First-principles data

At the r2SCAN+D3(BJ) level, AlBPN (I212121) shows an energy of mixing ΔE_mix (reference states: AlBN2 and AlBP2, both in space group P-4m2) of 222.6 meV atom⁻¹.